DFT results

Calculations on ScTiN2 (space group Fd-3m) with r²SCAN yield a ΔEf of -2.07 eV atom⁻¹.

With r²SCAN, we obtain for Li2HgO2 (space group #139) a ΔEf of -1.36 eV atom⁻¹.